When the (110) surface plane of CoGeRuSi (P4mm, #99) (6.6 Å film) is calculated with PBEsol, the average distance from each atom to its closest neighbor is 2.345 Å, the distance between the top and bottom atomic planes of the slab is 4.843 Å and the minimum nearest-neighbour distance is 2.215 Å. We ran PET-OMat-S (machine-learned potential) on S substituting for N (next to 1 In, 3 Sc and 2 Y) in YSc2InN4 (I-4m2) (1 in 16) and found that its substitution energy is 0.93 eV. When neutral interstitial tungsten in NbS2Se2W (P-6m2, #187) (24-atom cell) is calculated with GFN1-xTB (tight binding), the N(E) within ~0.4 eV of E_F is 0.501 states/eV per atom. We ran PBE on the (110) surface plane of FH3Na4 (P4/mmm, #123) (4.7 Å film) and found that its E_vac − E_CBM is 0.78 eV. When neutral hydrogen at an interstitial site in MoSe2Te2W (P-6m2, #187) (24-atom cell) is calculated with rev-vdW-DF2, the max. displacement of host atoms is 0.038 Å. When the (100) surface plane of AuPb4Rh (I422, #97) (7.0 Å film) is calculated with PBE, the N(E) within ~0.2 eV of E_F is 0.508 states/eV per atom. When CuPt (P4/mmm) is calculated with PBE, the cell volume per atom is 13.9 Å^3/atom. We ran PET-OMat-S (machine-learned potential) on an arsenic atom occupying a germanium lattice site in ClGe2PZr2 (P4mm, #99) (1 in 8) and found that its substitution energy is -0.16 eV. We ran r2SCAN on a neutral missing sulfur atom (next to 2 Ag, 1 As and 1 Hg) in laffittite (AgAsHgS3) (36-atom cell, from the pure elements) and found that its energy of formation is 1.78 eV. When neutral yttrium on the scandium site in InN4ScY2 (I-4m2, #119) (32-atom cell, from the pure elements) is calculated with r2SCAN+rVV10 (remark: doubtful: it includes the strain energy of another functional's geometry), the energy of formation is 0.15 eV. When AuGaGeTe4 (I-4, #82) is calculated with PBE, the calculated E_g is 0.27 eV. When the (100) surface of AgIn (C2/m) (11.9 Å film) is calculated with PBEsol (remark: doubtful: the cells may differ in a second way, such as a distortion that only some of them made, so their differences needn't come from the stated change), the surface energy γ is 0.64 J m-2. When Zn2TeSe (Pmc21) is calculated with PBEsol (remark: doubtful), the static dielectric constant κ is 10.8. When a slab cut parallel to the (001) plane of As2HfNi4 (about 8 Å thick (on the ordered crystal's own axes), with Fe for the outermost Ni) is calculated with PBE, the average distance from each atom to its closest neighbor is 2.447 Å, the thickness between the outermost atoms is 6.206 Å and the shortest interatomic distance between a substituted site and the remainder of the film is 2.423 Å. We ran PBEsol on Al2As4Ga3InN2 (Cm, #8) and found that its mean bond length at the As site for 4-fold coordination is 2.473 Å and its mean bond length at the N site for 4-fold coordination is 2.016 Å. We ran SevenNet-l3i5+D3(BJ) (machine-learned potential) on a sheet of Sb2STe2 (R3m) (2 layers) and found that its cleavage energy is 0.47 J m-2.